Calculated properties

With rev-vdW-DF2, we obtain for the band of the symmetric C-H stretch of CH3 bonded to C (2 modes per cell) at the reacting site after the step O-HfCl3* + iPrOH → O-HfCl2(OiPr)* + HCl (earlier: HfCl4 binds at O-H and loses Cl as HCl) on OH-terminated α-cristobalite SiO₂(101) with 4.9 single Si-OH groups per nm² (cell area 1.6 nm²) (remark: the product may have lower forms) a mean length of the stretching bonds of 1.102 Å.